Simulation summary

DFT-r2SCAN gives B on Si's site next to C on Si's site in 4H-SiC (P63mc) (4H polytype, charge +1, on the Si site with 4 C at 1.88 to 1.89 Å) (remark: such values missed their lab check) an initial-state C 1s core-level binding energy shift relative to the pristine crystal for an atom 3.0 Å from the defect center of 0.53 eV and an initial-state C 1s core-level binding energy shift relative to the pristine crystal for an atom 3.4 Å from the defect center of 1.97 eV.